{"formula": "ScAl7N8", "sg": "Cm", "case": "Re on Sc's site, an ordered alloy, with the pure elements as reservoirs", "xc": "rev-vdW-DF2 with HSE06 band edges", "remark": "not checked against measurements", "formation energy (E_F = E_g/2) [eV]": 6.12, "thermodynamically stable charge state at E_F = E_VBM + E_g/2 [e]": 1}
{"formula": "ordered GeSe0.75S0.25", "sg": "P-1", "case": "point defect As_S, chemically ordered alloy, elemental reservoirs (Δμ_i = 0 for all species)", "xc": "rev-vdW-DF2 with HSE06 band edges", "remark": "not checked against measurements", "formation energy (E_F = E_g/2) [eV]": 0.99, "thermodynamically stable charge state at E_F = E_VBM + E_g/2 [e]": -1}
{"formula": "4H-SiC", "sg": "P63mc", "case": "Cr on C's site, on the 2a site with 4 Si neighbours at a mean 1.89 Å, with the pure elements as reservoirs", "xc": "rev-vdW-DF2 with HSE06 band edges", "remark": "not checked against measurements", "formation energy (E_F = E_g/2) [eV]": 6.13, "thermodynamically stable charge state at E_F = E_VBM + E_g/2 [e]": 1}
{"formula": "γ-indium(II) selenide", "sg": "R3m", "case": "point defect H_i, chemical potentials referenced to the elemental phases", "xc": "r²SCAN+rVV10 with HSE06 band edges", "remark": "a lower state may be missing; not checked against measurements", "formation energy (E_F = E_g/2) [eV]": 0.94, "thermodynamically stable charge state at E_F = E_VBM + E_g/2 [e]": 1}
{"formula": "quartz-type germanium(IV) oxide", "case": "point defect Li_i, chemical potentials referenced to the elemental phases", "xc": "HSE06", "remark": "a lower state may be missing; not checked against measurements", "formation energy (E_F = E_g/2) [eV]": -3.12, "thermodynamically stable charge state at E_F = E_VBM + E_g/2 [e]": 1, "formation energy at the VBM for charge state +1 [eV]": -6.04}
{"formula": "ordered Ge0.25Si0.75", "sg": "P-4m2", "case": "point defect Sr_Ge, chemically ordered alloy, elemental reservoirs (Δμ_i = 0 for all species)", "xc": "r²SCAN with HSE06 band edges", "remark": "not converged with the cell's size; not checked against measurements", "formation energy (E_F = E_g/2) [eV]": 3.20, "thermodynamically stable charge state at E_F = E_VBM + E_g/2 [e]": 0.00}
{"formula": "α-aluminum(III) oxide", "sg": "R-3c", "case": "point defect Ti_i, chemical potentials referenced to the elemental phases", "xc": "r²SCAN with HSE06 band edges", "remark": "a lower state may be missing; the guest may have taken a host atom's site; an unsure finite-size correction; not checked against measurements", "formation energy (E_F = E_g/2) [eV]": 4.01, "thermodynamically stable charge state at E_F = E_VBM + E_g/2 [e]": 3}
{"formula": "wurtzite aluminium nitride", "sg": "P63mc", "case": "point defect Sr_Al, chemical potentials referenced to the elemental phases", "xc": "r²SCAN with HSE06 band edges", "remark": "not converged with the cell's size; not checked against measurements", "formation energy (E_F = E_g/2) [eV]": 4.82, "thermodynamically stable charge state at E_F = E_VBM + E_g/2 [e]": -1}
{"formula": "2H-tungsten(IV) selenide", "case": "point defect Nb_W, chemical potentials referenced to the elemental phases", "xc": "r²SCAN+rVV10 with HSE06 band edges", "remark": "not checked against measurements", "formation energy (E_F = E_g/2) [eV]": -1.59, "thermodynamically stable charge state at E_F = E_VBM + E_g/2 [e]": -1}
{"formula": "2H-molybdenum(IV) selenide", "case": "point defect Hf_Mo, chemical potentials referenced to the elemental phases", "xc": "r²SCAN+rVV10 with HSE06 band edges", "remark": "not checked against measurements", "formation energy (E_F = E_g/2) [eV]": -1.11, "thermodynamically stable charge state at E_F = E_VBM + E_g/2 [e]": -1}
{"formula": "zinc blende aluminium arsenide", "sg": "F-43m", "case": "point defect Ag_i, chemical potentials referenced to the elemental phases", "xc": "HSE06", "remark": "a lower state may be missing; not checked against measurements", "formation energy (E_F = E_g/2) [eV]": 1.82, "thermodynamically stable charge state at E_F = E_VBM + E_g/2 [e]": 1, "formation energy at the VBM for charge state +1 [eV]": 0.77, "formation energy at the VBM for charge state 0 [eV]": 2.75}
{"formula": "fluorite calcium difluoride", "case": "point defect B_Ca, chemical potentials referenced to the elemental phases", "xc": "HSE06", "remark": "not checked against measurements", "formation energy (E_F = E_g/2) [eV]": 5.03, "thermodynamically stable charge state at E_F = E_VBM + E_g/2 [e]": 1, "formation energy at the VBM for charge state +1 [eV]": 0.31, "formation energy at the VBM for charge state -1 [eV]": 15.05, "formation energy at the VBM for charge state -2 [eV]": 23.46, "formation energy at the VBM for charge state -3 [eV]": 32.79}
{"formula": "Cu2O", "sg": "Pn-3m", "case": "interstitial Zn, with the pure elements as reservoirs", "xc": "HSE06", "remark": "a lower state may be missing; not checked against measurements", "formation energy (E_F = E_g/2) [eV]": 2.90, "thermodynamically stable charge state at E_F = E_VBM + E_g/2 [e]": 1, "formation energy at the VBM for charge state +1 [eV]": 1.89, "formation energy at the VBM for charge state 0 [eV]": 2.92}
{"formula": "zinc blende aluminium antimonide", "case": "point defect B_Al, chemical potentials referenced to the elemental phases", "xc": "rev-vdW-DF2 with HSE06 band edges", "remark": "not checked against measurements", "formation energy (E_F = E_g/2) [eV]": 1.85, "thermodynamically stable charge state at E_F = E_VBM + E_g/2 [e]": 0.00}
{"formula": "tungstia", "sg": "P21/c", "case": "point defect H_i, chemical potentials referenced to the elemental phases", "xc": "rev-vdW-DF2 with HSE06 band edges", "remark": "a lower state may be missing; not checked against measurements", "formation energy (E_F = E_g/2) [eV]": -1.69, "thermodynamically stable charge state at E_F = E_VBM + E_g/2 [e]": 1}
{"formula": "ZB gallium monoarsenide", "case": "point defect Fe_i, chemical potentials referenced to the elemental phases", "xc": "rev-vdW-DF2 with HSE06 band edges", "remark": "a lower state may be missing; not checked against measurements", "formation energy (E_F = E_g/2) [eV]": 2.55, "thermodynamically stable charge state at E_F = E_VBM + E_g/2 [e]": 1}
{"formula": "Dy2O3", "sg": "Ia-3", "case": "Mo on Dy's site, on the 8a site with 6 O neighbours at a mean 2.28 Å, with the pure elements as reservoirs", "xc": "HSE06", "remark": "a hybrid suits this metal reservoir poorly; the guest's 4f shell is frozen; not checked against measurements", "formation energy (E_F = E_g/2) [eV]": 4.61, "thermodynamically stable charge state at E_F = E_VBM + E_g/2 [e]": 1, "formation energy at the VBM for charge state +3 [eV]": -2.59, "formation energy at the VBM for charge state +2 [eV]": -0.75, "formation energy at the VBM for charge state +1 [eV]": 1.87, "formation energy at the VBM for charge state 0 [eV]": 5.15}
{"formula": "YAl3N4", "sg": "Cm", "case": "Ru on Y's site, an ordered alloy, with the pure elements as reservoirs", "xc": "rev-vdW-DF2 with HSE06 band edges", "remark": "not checked against measurements", "formation energy (E_F = E_g/2) [eV]": 4.12, "thermodynamically stable charge state at E_F = E_VBM + E_g/2 [e]": 1}
{"formula": "quartz (silicon(IV) oxide)", "sg": "P3221", "case": "point defect S_O, chemical potentials referenced to the elemental phases", "xc": "HSE06", "remark": "not checked against measurements", "formation energy (E_F = E_g/2) [eV]": 4.19, "thermodynamically stable charge state at E_F = E_VBM + E_g/2 [e]": 0.00, "formation energy at the VBM for charge state +1 [eV]": 2.64, "formation energy at the VBM for charge state 0 [eV]": 4.19, "formation energy at the VBM for charge state -2 [eV]": 19.51}
{"formula": "CuAu-I Ga0.5Al0.5As", "case": "point defect Na_Ga, chemically ordered alloy, elemental reservoirs (Δμ_i = 0 for all species)", "xc": "HSE06", "remark": "not checked against measurements", "formation energy (E_F = E_g/2) [eV]": 2.19, "thermodynamically stable charge state at E_F = E_VBM + E_g/2 [e]": -2, "formation energy at the VBM for charge state 0 [eV]": 3.01, "formation energy at the VBM for charge state -1 [eV]": 3.31, "formation energy at the VBM for charge state -2 [eV]": 4.03}
{"formula": "ordered PbZr0.5Ti0.5O3", "sg": "R3m", "case": "point defect As_Ti, chemical potentials referenced to the elemental phases", "xc": "HSE06", "remark": "a hybrid suits this metal reservoir poorly; not checked against measurements", "formation energy (E_F = E_g/2) [eV]": 6.58, "thermodynamically stable charge state at E_F = E_VBM + E_g/2 [e]": 1, "formation energy at the VBM for charge state +1 [eV]": 4.62, "formation energy at the VBM for charge state -1 [eV]": 9.56}
{"formula": "3R-moly disulfide", "case": "point defect Ti_Mo, chemical potentials referenced to the elemental phases", "xc": "HSE06", "remark": "a hybrid suits this metal reservoir poorly; not checked against measurements", "formation energy (E_F = E_g/2) [eV]": -1.05, "thermodynamically stable charge state at E_F = E_VBM + E_g/2 [e]": -2, "formation energy at the VBM for charge state -1 [eV]": -0.31, "formation energy at the VBM for charge state -2 [eV]": 0.28}
{"formula": "alpha-Ga2O3", "sg": "R-3c", "case": "As on Ga's site, with the pure elements as reservoirs", "xc": "HSE06", "remark": "not checked against measurements", "formation energy (E_F = E_g/2) [eV]": 1.80, "thermodynamically stable charge state at E_F = E_VBM + E_g/2 [e]": 2, "formation energy at the VBM for charge state +2 [eV]": -2.83, "formation energy at the VBM for charge state 0 [eV]": 4.17}
{"formula": "o-hafnium(IV) oxide", "sg": "Pca21", "case": "point defect Ar_i, chemical potentials referenced to the elemental phases", "xc": "HSE06", "remark": "a lower state may be missing; not checked against measurements", "formation energy (E_F = E_g/2) [eV]": 7.67, "thermodynamically stable charge state at E_F = E_VBM + E_g/2 [e]": 0.00, "formation energy at the VBM for charge state +4 [eV]": 3.18, "formation energy at the VBM for charge state 0 [eV]": 7.67, "formation energy at the VBM for charge state -2 [eV]": 17.82}